First-principles data

formula & symmetry & system & method & remark & result \\
\hline
Tl$_{2}$NiI$_{4}$Br$_{2}$ & #12 & - & r2SCAN+U+rVV10 & - & calculated layer band gap 0.06 eV; calculated layer least direct gap 0.07 eV; calculated layer band gap with spin-orbit coupling 0.00 eV \\
PtSnTe & #198 & (100) face, outermost layer SnTe, subsurface 2 Pt & r2SCAN meta-GGA & - & outer atoms move out from slab middle (Te) -0.02 Å; outer atoms move out from slab middle (Sn) -0.29 Å \\
Sc$_{2}$InSe & #194 & (10$\bar{1}$1) face, outermost layer Sc, subsurface Se and, on the other side, outermost layer In, subsurface Sc and Se & r2SCAN meta-GGA & - & mean surface energy 0.91 J/m²; mean tensile surface stress averaged over directions 0.1 N/m \\
ordered W$_{0.5}$Mo$_{0.5}$Se$_{2}$ & #35 & substitutional Nb on the Mo site, defect formation energy minimized over growth conditions & r2SCAN+rVV10 with HSE06 band edges & - & formation energy with Fermi level at valence band top (charge 0) 0.29 eV; formation energy with Fermi level at valence band top (charge -1) 0.40 eV \\
Mg$_{4}$W$_{2}$O$_{9}$ & #15 & - & r2SCAN+U & - & formation energy -2.6 eV/atom \\
CaGeI$_{4}$ & #12 & - & HSE06 hybrid DFT & - & calculated layer band gap 3.27 eV \\
ordered GeSe$_{0.75}$S$_{0.25}$ & #2 & substitutional F on the S site, defect formation energy minimized over growth conditions & r2SCAN+rVV10 with HSE06 band edges & - & formation energy with Fermi level in mid gap 1.32 eV \\
kotulskite (PdTe) & #194 & Cu as a dilute alloying solute & r2SCAN meta-GGA & it replaces Pd & heat of solution at saturation 0.17 eV; change of volume -1.6 Å³ per solute atom \\
MgCdTe2 & P3m1 & (10-10) surface, ending in MgTe over CdTe, from the bulk band edges & r2SCAN+rVV10 & - & electron affinity 3.9 eV \\
Ba$_{4}$Ir$_{3}$TaO$_{12}$ & #166 & (01$\bar{1}$2) face, outermost layer Ba, subsurface O & r2SCAN meta-GGA & - & outer atoms move out from slab middle (Ba) -0.27 Å \\
V$_{2}$O$_{5}$ & #9 & self-trapped hole (STH) & r2SCAN meta-GGA & - & trapping energy 0.35 eV; level above valence band 1.15 eV; distortion energy 0.80 eV \\
ordered HgSe$_{0.75}$S$_{0.25}$ & #31 & (010) face, outermost layer Hg$_{2}$SeS, subsurface Hg$_{2}$Se$_{2}$ & r2SCAN+rVV10 & - & outer atoms move out from slab middle (Hg) -0.68 Å; outer atoms move out from slab middle (S) 0.18 Å; outer atoms move out from slab middle (Se) 0.29 Å \\
PbBiO(AsO4) & C2/m & (001) surface, ending in O over As, from the bulk band edges & r2SCAN meta-GGA & - & ionization potential 8.0 eV \\
β-Si$_{3}$N$_{4}$ & - & pair made of antisite Si on the N sublattice and substitutional Ge on the Si site & PBE0 & Ge_Si–Si_N can rearrange into a lower defect & binding energy (positive if they attract) (Ge_Si(0) + Si_N(+2) → Ge_Si–Si_N(+2)) 1.93 eV; binding energy (positive if they attract) (Ge_Si(0) + Si_N(-1) → Ge_Si–Si_N(-1)) 2.41 eV \\
Gd$_{2}$Ti$_{4}$O$_{11}$ & #15 & (100) face, outermost layer O, subsurface Gd, from the bulk band edges & r2SCAN meta-GGA & - & ionization potential 7.0 eV \\
Al$_{2}$Si$_{2}$O$_{7}$ & #15 & substitutional Mg on the Al site & r2SCAN with HSE06 band edges & further charges may be stable & transition level above valence band (0/-1) 2.30 eV; transition level below conduction band (0/-1) 4.89 eV \\
wurtzite CdSe & P63mc & Li on Cd's site & HSE06 hybrid DFT & further charges may be stable & transition level above valence band (+1/-1) 0.15 eV; transition level below conduction band (+1/-1) 1.44 eV \\
bixbyite Y$_{2}$O$_{3}$ & - & Cl diffusing interstitially, singly negative & RPA+ on HSE06's orbitals & this method missed its lab check & migration barrier (in all three dimensions) 2.03 eV \\
Ba$_{3}$Si$_{2}$B$_{6}$O$_{16}$ & #2 & antisite Si on the B sublattice, crystallographic site 2i, (x, y, z) = (0.32, 0.76, 0.3) & HSE06 hybrid DFT & further charges may be stable & transition level above valence band (+1/-1) 5.32 eV; transition level below conduction band (+1/-1) 2.05 eV; transition level above valence band (-1/-3) 6.82 eV; transition level below conduction band (-1/-3) 0.55 eV \\
Sr(OH)Cl·4H$_{2}$O & #2 & - & r2SCAN+rVV10 & - & exfoliation energy 34.8 meV/Å²; exfoliation energy 47 meV/atom; exfoliation energy without relaxing the layer 72.5 meV/Å²; layer ionisation energy 7.54 eV \\
ordered In$_{0.75}$Al$_{0.25}$P & #215 & (210) face, outermost layer P, subsurface InAl, from the bulk band edges & HSE06 hybrid DFT & - & ionization potential 5.5 eV \\
ordered Hg$_{0.25}$Cd$_{0.75}$Te & #215 & (Cd_Hg + Hg_Cd) defect complex, charge: 0 & r2SCAN+rVV10 & - & energy to exchange two nearby atoms -0.01 eV \\
AgBSe$_{2}$ & #122 & (102) face, outermost layer Se, subsurface Ag$_{2}$B$_{2}$Se$_{2}$, from the bulk band edges & r2SCAN meta-GGA & - & electron affinity 3.3 eV \\
MgCdTeSe & #160 & missing Mg atom & r2SCAN+rVV10 with HSE06 band edges & further charges may be stable & zero phonon line (electron capture at charge -1) 1.25 eV \\